DFT results

Q: What does r2SCAN+rVV10 give for the band of the bend of GeH bonded to three Si (2 modes per cell) at the reacting site after the step GeH4(g) → GeH3* + H* (at neighbouring atoms of two dimers in one row (bare Ge and bare Ge)) on bare Si(001)-2×1 (cell area 2.4 nm²) (remark: not checked against measurements; this method's intensities are noisy on Si and Ge, and weak ones by twofold or more; the product may have lower forms)?
A: The I_IR per cell (E ⊥ surface) is 0.6 km/mol.

Task: estimate the rev-vdW-DF2 result for the band of the bend of OH bonded to two Ga (the 2nd highest in wavenumber of 6 such; 4 modes per cell) on hydroxylated (010) β-Ga2O3 (OH coverage: 5.8 nm⁻² terminal, 5.8 nm⁻² bridging) (cell area 1.4 nm²) (remark: not checked against measurements).
Answer: I_IR per cell (E ⊥ surface) 9.9 km/mol

Task: estimate the r2SCAN+rVV10 result for the band of the O-H stretch of OH bonded to Si (the lower in wavenumber of 2 such; one mode per cell) at the reacting site before the step O-SiH2I* + H2O → O-SiH2(OH)* + HI (earlier: SiH2I2 binds at O-H and loses I as HI) on α-cristobalite SiO2(101) with 4.9 single silanols per nm² (1.6 nm² cell) (remark: not checked against measurements).
Answer: I_IR per cell (E ⊥ surface) 130 km/mol

Q: What does rev-vdW-DF2 give for the band of the bend of OH bonded to two Hf (the lower in wavenumber of 2 such; one mode per cell) at the reacting site after the step O-H* + SiMe2(NMe2)2 → O-SiMe2(NMe2)* + HNMe2 on OH-covered monoclinic HfO2(-111) (2.3 terminal OH nm⁻², 2.3 bridging OH nm⁻²) (cell area 1.3 nm²) (remark: not checked against measurements; the product may have lower forms)?
A: The I_IR per cell (E ⊥ surface) is 2.8 km/mol.

Q: What does rev-vdW-DF2 give for the band of the N-H stretch of weakly hydrogen-bonded NH bonded to two Si (2 modes per cell) at the reacting site before the step N-H* + MoF6 → N-MoF5* + HF on β-Si3N4(0001) with 6.0 NH2 and 6.0 NH per nm² (1.5 nm² cell) (remark: not checked against measurements)?
A: The I_IR per cell (E ⊥ surface) is 25 km/mol.

Q: What does DFT-PBEsol give for the band of the bend of GeH bonded to three Ge (2 modes per cell) at the reacting site before the step AsH3(g) → AsH2* + H* (at two bonded surface atoms (bare Ge and bare Ge)) on otherwise H-saturated Ge(110) surface (cell area 1.4 nm²) (remark: not checked against measurements)?
A: The I_IR per cell (E ⊥ surface) is 1.2 km/mol.

Task: estimate the r2SCAN+rVV10 result for the band of the bend of OH bonded to two Al (the 2nd highest in wavenumber of 3 such; 2 modes per cell) at the reacting site after the step O-H* + MoF6 → O-MoF5* + HF on hydroxylated α-Al2O3(0001) (15.3 bridging OH/nm²) (cell area 1.4 nm²) (remark: not checked against measurements; the product may have lower forms).
Answer: I_IR per cell (E ⊥ surface) 13 km/mol

Q: What does rev-vdW-DF2 give for the band of the antisymmetric Si-C stretch of CH3 bonded to Si (mixed with the rock of CH3 bonded to Si; one mode per cell) at the reacting site after the step O-H* + SiMe3(NMe2) → O-SiMe3* + HNMe2 on hydroxylated monoclinic ZrO2(-111) (bridging OH density 4.5 nm⁻²) (cell area 1.3 nm²) (remark: not checked against measurements; the product may have lower forms)?
A: The I_IR per cell (E ⊥ surface) is 0.0 km/mol.